marcasite iron ditelluride / DFT-PBEsol / bulk modulus B0 111 GPa